First-principles data

When the reaction SiClOCH(CH3)2* → CH3CH(CH3)O* + SiCl* on Si-terminated C54-TiSi2(111) is calculated with rev-vdW-DF2, the O-Si bond length in the transition state (breaking bond) is 2.13 Å, the ν_imag of the transition state (magnitude, slab frozen) is 113 1/cm, the net charge on the adsorbate at the saddle point (Bader partitioning) is -0.83 e and the change in forward activation energy on including zero-point energy is -0.03 eV. When the dissociation of adsorbed SiI₂OH into adsorbed SiI₂ and OH on the Si-terminated (112) surface of tetragonal MoSi₂ is calculated with rev-vdW-DF2 (remark: the saddle is mainly another motion than the bond's breaking), the O-Si bond length in the transition state (breaking bond) is 1.84 Å, the ν_imag of the transition state (magnitude, slab frozen) is 39 1/cm, the net charge on the adsorbate at the saddle point (Bader partitioning) is -0.58 e and the change in forward activation energy on including zero-point energy is 0.00 eV. We ran rev-vdW-DF2 on the reaction SiO* → O* + Si* on Al-terminated RuAl(100) and found that its O-Si bond length in the transition state (breaking bond) is 3.10 Å, its ν_imag of the transition state (magnitude, slab frozen) is 112 1/cm, its net charge on the adsorbate at the saddle point (Bader partitioning) is -2.52 e and its change in forward activation energy on including zero-point energy is -0.02 eV. When the dissociation step *SiH₂OH → *SiH₂ + *OH on the (110) facet of W is calculated with rev-vdW-DF2, the O-Si bond length in the transition state (breaking bond) is 2.55 Å, the ν_imag of the transition state (magnitude, slab frozen) is 104 1/cm, the net charge on the adsorbate at the saddle point (Bader partitioning) is -0.80 e and the change in forward activation energy on including zero-point energy is 0.00 eV. When the reaction cyclo[C(CF3)CHC(CF3)OSiO]* → SiOC(CF3)(CHC(CF3)(O))* on Rh(111) is calculated with rev-vdW-DF2, the O-Si bond length in the transition state (breaking bond) is 2.33 Å, the ν_imag of the transition state (magnitude, slab frozen) is 75 1/cm, the net charge on the adsorbate at the saddle point (Bader partitioning) is 0.03 e and the change in forward activation energy on including zero-point energy is -0.04 eV. We ran rev-vdW-DF2 on the dissociation of adsorbed SiCl₃OH into adsorbed SiCl₃ and OH on the Si-terminated (112) surface of tetragonal WSi₂ (remark: the saddle is mainly another motion than the bond's breaking) and found that its O-Si bond length in the transition state (breaking bond) is 1.70 Å, its ν_imag of the transition state (magnitude, slab frozen) is 19 1/cm, its net charge on the adsorbate at the saddle point (Bader partitioning) is -0.39 e and its change in forward activation energy on including zero-point energy is -0.01 eV. When the reaction OSiO* → SiO* + O* on Al/Co-terminated CoAl(110) is calculated with rev-vdW-DF2, the O-Si bond length in the transition state (breaking bond) is 2.87 Å, the ν_imag of the transition state (magnitude, slab frozen) is 32 1/cm, the net charge on the adsorbate at the saddle point (Bader partitioning) is -1.98 e and the change in forward activation energy on including zero-point energy is -0.05 eV. We ran rev-vdW-DF2 on splitting of surface-bound SiI₂OC(CH₃)(CHC(CH₃)(O)) into acac* and SiI₂* on the Ni/Si-terminated (111) facet of NiSi (acac: acetylacetonate) and found that its O-Si bond length in the transition state (breaking bond) is 2.49 Å, its ν_imag of the transition state (magnitude, slab frozen) is 42 1/cm, its net charge on the adsorbate at the saddle point (Bader partitioning) is -1.84 e and its change in forward activation energy on including zero-point energy is -0.05 eV. We ran rev-vdW-DF2 on on Ru(10-11), the step SiH₂OC(CH₃)(CHC(CH₃)(O))(a) → acac(a) + SiH₂(a) (acac: acetylacetonate) (remark: the barrier may be too low, as DFT didn't follow the whole path; a reactant or product has no intact minimum) and found that its O-Si bond length in the transition state (breaking bond) is 2.28 Å, its ν_imag of the transition state (magnitude, slab frozen) is 31 1/cm and its net charge on the adsorbate at the saddle point (Bader partitioning) is -0.64 e. When the reaction SiHOC(CH3)(CHC(CH3)(O))* → acac* + SiH* on Co/Si-terminated CoSi(100) (acac: acetylacetonate) is calculated with rev-vdW-DF2 (remark: the barrier may be too low, as DFT didn't follow the whole path), the O-Si bond length in the transition state (breaking bond) is 2.73 Å, the ν_imag of the transition state (magnitude, slab frozen) is 57 1/cm, the net charge on the adsorbate at the saddle point (Bader partitioning) is -0.86 e and the change in forward activation energy on including zero-point energy is 0.00 eV. We ran rev-vdW-DF2 on the SiO* → O* + Si* step on silicon-terminated NiSi₂(111) and found that its O-Si bond length in the transition state (breaking bond) is 2.85 Å, its ν_imag of the transition state (magnitude, slab frozen) is 149 1/cm, its net charge on the adsorbate at the saddle point (Bader partitioning) is -1.02 e and its change in forward activation energy on including zero-point energy is -0.03 eV. When the surface reaction SiOC(CH₃)(CHC(CH₃)(O))(ads) → acac(ads) + Si(ads) on Mo(110) (acac: acetylacetonate) is calculated with rev-vdW-DF2 (remark: the saddle has no imaginary mode on a rigid slab), the O-Si bond length in the transition state (breaking bond) is 2.10 Å, the net charge on the adsorbate at the saddle point (Bader partitioning) is -1.67 e and the change in forward activation energy on including zero-point energy is 0.03 eV.